- clean (110) surface of tantalum, surface Ta atom (bonded to 10 Ta, and to N of the adsorbate; 0.3 Å above the adsorbate-free surface's top heavy atom; one of 4 alike) beside the adsorbed product of the step Ti(NMe2)4 → Ti(NMe2)3* + NMe2*, coverage = 0.81/nm2: RPBE ΔSCF on r2SCAN+rVV10 geometries (remark: its lab check passed, but had no case like this; the product may have lower forms) Ta 4f7/2 binding energy (referenced to the Fermi level, calibrated to one measured line) 22.12 eV, binding energy offset of the tantalum 4f7/2 photoemission peak from the substrate's own peak 0.55 eV
- TaN(100) (cubic, clean, distorted), surface Ta atom (bonded to 5 N, and to F of the adsorbate; 0.7 Å below the adsorbate-free surface's top heavy atom) beside intact adsorbed CHF3, coverage = 0.65/nm2: PBEsol ΔSCF on r2SCAN+rVV10 geometries (remark: its lab check passed, but had no case like this; the thin slab distorts; the surface is metastable, as it has a lower form; the slab is probably too thin, so it may be 0.4 eV off; its calibration, in a metal, may not carry over) Ta 4f7/2 binding energy (referenced to the Fermi level, calibrated to one measured line) 23.76 eV